DFT results

r²SCAN predicts that F_i migration in hafnium metal (Hf) (#194) (at the highest-energy saddle point for 3D diffusion, F coordinated by 3 Hf) has a vibrational energy ħω of F in the fixed host (lower of two modes across the path) of 52 meV and a vibrational energy ħω of F in the fixed host (higher of two modes across the path) of 54 meV.
r2SCAN+rVV10 gives the perovskite phase of NaTaO3 ((111) epitaxial film at a biaxial misfit strain of +2%, P21/c phase, pseudocubic axes chosen so that a ≤ b ≤ c) (remark: not checked against measurements) a lattice constant a of 3.897 Å, a lattice constant b of 3.897 Å, a lattice constant c of 3.909 Å, a volume per formula unit of 59.32 Å³, a mean bond angle at the anions that join octahedra of 157.8 degrees and a largest deviation of a cell angle from 90° of 1.4 degrees.
r²SCAN predicts that Co substituting for Ni at the Σ5 (310)[001] symmetric tilt grain boundary in fluorite NiSi2 (substituting for Ni 3.5 Å from the boundary plane, one solute atom per 0.92 nm²) (remark: not checked against measurements) has a segregation energy from a substitutional site in bulk NiSi2 (negative if bound) of 0.16 eV.
LAK on r2SCAN geometries gives an In atom (bonded to 5 O at 2.08 to 2.18 Å) in a-In-Zn-O (cation ratio In:Zn = 1:1) (melt-quench model no. 6, without defects) (remark: such values missed their lab check, which had only other elements; a learned potential made the glass) a quadrupole coupling C_Q of ¹¹⁵In of 281 MHz.